Calculated properties

Compound	Symmetry	Case	Functional	Remark	Surface energy [J/m²]
Na2PS3 (110)	#12	slab thickness = 16.7 Å	LAK	doubtful: it includes the strain energy of another functional's geometry	0.24
ordered Sr0.5Ca0.5TiO3 (100)	#121	slab thickness = 10.8 Å	PBE	doubtful: it includes the strain energy of another functional's geometry	0.85
LaNO4 (110)	#141	slab thickness = 7.5 Å	MACE-MPA-0 (machine-learned potential)	-	0.56
WTaC (11-20)	#156	slab thickness = 4.6 Å	PET-OMAD-S (machine-learned potential)	-	3.55
Hg2CdS3 (11-20)	#156	slab thickness = 8.3 Å	LDA	doubtful: it includes the strain energy of another functional's geometry	0.40
Ga2Cu	Fm-3m	(110) surface, 10.2 Å film	rSCAN	doubtful: it includes the strain energy of another functional's geometry	1.01
δ-hafnium mononitride (001)	-	slab thickness = 11.3 Å	PBE	-	1.47
copper germanium selenide (010)	#9	slab thickness = 5.9 Å	LDA	doubtful: it includes the strain energy of another functional's geometry	0.50